First-principles data

SiO2(101) (α-cristobalite, 4.9 single silanols/nm²), band of the bend of OH bonded to Hf (mixed with the torsion of OH bonded to Si; one mode per cell) at the reacting site after the step O-HfCl3* + H2O → O-HfCl2(OH)* + HCl (earlier: HfCl4 binds at O-H and loses Cl as HCl), lateral cell size 1.6 nm² by r2SCAN+rVV10 (remark: not checked against measurements; the product may have lower forms; less sure, as it couples to atoms that were held) => infrared intensity per cell for polarization perpendicular to the surface 23 km/mol
β-Si3N4(0001) covered with NH2 (6.0 nm⁻²) and NH (6.0 nm⁻²), band of the rock of NH2 bonded to Hf and Si (mixed with the twist of NH2 bonded to Hf and Si; one mode per cell) at the reacting site after the step N-H* + HfI4 → N-HfI3* + HI, lateral cell size 1.5 nm² by r2SCAN+rVV10 (remark: not checked against measurements; the product may have lower forms; less sure, as it couples to atoms that were held) => infrared intensity per cell for polarization perpendicular to the surface 4.7 km/mol
surface-hydroxylated α-Al2O3(0001) with bridge-bonded OH at an areal density of 15.3 nm⁻², band of the antisymmetric Al-O stretch of O bonded to two Al and Hf (mixed with the skeletal bend at Hf bonded to Cl and three O; 3 modes per cell) at the reacting site after the step O-H* + (O)2HfCl2* → (O)3HfCl* + HCl (earlier: HfCl4 binds at O-H and loses Cl as HCl, then the grafted group loses Cl as HCl to another O-H), lateral cell size 1.4 nm² by r2SCAN+rVV10 (remark: not checked against measurements; the product may have lower forms; less sure, as it couples to atoms that were held) => infrared intensity per cell for polarization perpendicular to the surface 4.5 km/mol
Si(100)-(2×1), with one OH and one H on each dimer, and every OH on the same side of the row, band of the Si-O stretch of O bonded to Mo and Si (mixed with the antisymmetric Mo-O stretch of O bonded to Mo and Si; the lower in wavenumber of 2 such; one mode per cell) at the reacting site after the step O-H* + O-MoO2Cl* → (O)2MoO2* + HCl (earlier: MoO2Cl2 binds at O-H and loses Cl as HCl), 1.2 nm² cell by PBEsol (remark: not checked against measurements; the product may have lower forms) => infrared intensity per cell for polarization perpendicular to the surface 0.0 km/mol
clean Ru(0001), band of the umbrella of CH3 bonded to N (mixed with the antisymmetric deformation of CH3 bonded to N; 7 modes per cell) at the reacting site after the step Hf(NMe2)4 → Hf(NMe2)3* + NMe2*, lateral cell size 1.0 nm² by rev-vdW-DF2 (remark: not checked against measurements; the product may have lower forms) => infrared intensity per cell for polarization perpendicular to the surface 1.2 km/mol
amorphous InGaZnO4 with 6.9 OH per nm², band of the O-H stretch of hydrogen-bonded OH bonded to Hf and In (one mode per cell) at the reacting site before the step O-HfCl3* + H2O → O-HfCl2(OH)* + HCl (earlier: HfCl4 binds at O-H and loses Cl as HCl), 1.2 nm² cell by rev-vdW-DF2 (remark: not checked against measurements; one small patch, and a learned potential made the glass; other bonds also changed, which the equation doesn't show) => infrared intensity per cell for polarization perpendicular to the surface 370 km/mol
bare Mo(110), band of the C-C stretch of CH3 bonded to C (mixed with the rock of CH3 bonded to C; skeletal bend at S bonded to C and three Mo; one mode per cell) at the reacting site after the step EtSH → SEt* + H* (EtSH dissociates at a bond to H), 1.1 nm² cell by r2SCAN+rVV10 (remark: not checked against measurements; the product may have lower forms) => infrared intensity per cell for polarization perpendicular to the surface 1.2 km/mol
hydroxylated monoclinic HfO2(001), with 7.6 bridging OH per nm², band of the Mo-O stretch of O bonded to Hf and Mo (one mode per cell) at the reacting site before the step O-H* + O-MoO2Cl* → (O)2MoO2* + HCl (earlier: MoO2Cl2 binds at O-H and loses Cl as HCl), 1.1 nm² cell by r2SCAN+rVV10 (remark: not checked against measurements) => infrared intensity per cell for polarization perpendicular to the surface 20 km/mol
W(110) bearing 0.5 ML O at threefold hollow sites in a (2×1) arrangement, band of the W-O stretch of O bonded to Hf and three W (mixed with the Hf-O stretch of O bonded to Hf and three W; Hf-O stretch of O bonded to Hf and two W; the highest in wavenumber of 3 such; one mode per cell) at the reacting site after the step HfCl4 → HfCl3* + Cl*, lateral cell size 1.1 nm² by PBEsol (remark: not checked against measurements; the product may have lower forms) => infrared intensity per cell for polarization perpendicular to the surface 0.4 km/mol
AlN(10-10) with 1 ML NH2 atop surface Al and 1 ML H atop surface N (one per site), band of the bend of NH bonded to three Al (the highest in wavenumber of 3 such; one mode per cell) at the reacting site after the step N-H* + N-Hf(NH2)3* → (N)2Hf(NH2)2* + NH3 (earlier: HfCl4 binds at N-H and loses Cl as HCl, then NH3 replaces the grafted group's Cl with NH2, releasing HCl (three times)), lateral cell size 0.9 nm² by PBEsol (remark: not checked against measurements; the product may have lower forms) => infrared intensity per cell for polarization perpendicular to the surface 0.0 km/mol
bare Rh(111), band of the skeletal bend at N bonded to two C and two Rh (mixed with the rock of CH3 bonded to N; symmetric Rh-N stretch of N bonded to two C and two Rh; one mode per cell) at the reacting site after the step SiMe3(NMe2) → SiMe3* + NMe2*, 1.0 nm² cell by r2SCAN+rVV10 (remark: not checked against measurements; the product may have lower forms) => infrared intensity per cell for polarization perpendicular to the surface 0.0 km/mol
fluorinated hexagonal La2O3(0001), with 15.0 F per nm², band of the symmetric La-F stretch of F bonded to two La (mixed with the antisymmetric La-F stretch of F bonded to four La; antisymmetric La-F stretch of F bonded to three La; one mode per cell), lateral cell size 1.2 nm² by PBEsol (remark: not checked against measurements; one of several forms of this termination; less sure, as it couples to atoms that were held; rough, from few k-points) => absolute IR intensity A per cell (E ∥ surface, both directions summed) 10 km/mol